Simulation summary

[PET-MAD-S 1.6 (machine-learned potential)] Fr2Na3ICl4 [Cm]: volume per atom = 33.8 Å³/atom
[r2SCAN] PdRh2Zn [I-4m2, #119]: volume per atom = 13.9 Å³/atom
[r2SCAN+SOC] Sn2Ge9C [P3m1, #156]: volume per atom = 23.0 Å³/atom
[HISS] CuTlO2 [R-3m, #166]: volume per atom = 14.7 Å³/atom